AuPt9Nb2 (space group No. 123), neutral Pt vacancy (site 1 of 4), 24-atom cell | rev-vdW-DF2 | density of states N(E) averaged over approximately EF ± 0.4 eV: 0.548 states/eV per atom
In2Pt5Rh (space group No. 55), neutral Pt antisite on the Rh site, 32-atom cell | MS-PBEl | density of states N(E) averaged over approximately EF ± 0.4 eV: 0.704 states/eV per atom
NbCuIn2 (space group P4/mmm), Mo substituting for Nb, 1 in 8 | HSE06 hybrid DFT | density of states N(E) averaged over approximately EF ± 0.4 eV: 0.218 states/eV per atom
In6Rh4Sc3Hf3 (space group No. 38) | r2SCAN+rVV10 | density of states N(E) averaged over approximately EF ± 0.4 eV: 0.522 states/eV per atom
NiIrScY (space group No. 216), neutral Ni antisite on the Ir site, 32-atom cell | HSE12s | density of states N(E) averaged over approximately EF ± 0.4 eV: 0.470 states/eV per atom
Pt3CaB (space group No. 162), neutral Ca vacancy (14-fold site), 30-atom cell | r2SCAN meta-GGA | density of states N(E) averaged over approximately EF ± 0.4 eV: 0.261 states/eV per atom
CuMoTiZr (space group No. 216), substitutional Mg impurity at the Ti site, 1 in 8 | BEEF-vdW | density of states N(E) averaged over approximately EF ± 0.4 eV: 0.753 states/eV per atom
Ni9TiZrY (space group No. 160) | N12 | density of states N(E) averaged over approximately EF ± 0.4 eV: 1.065 states/eV per atom | YZr2Ni9–YTi2Ni9 mixing energy (R-3m endmembers as reference): -2.451 meV/atom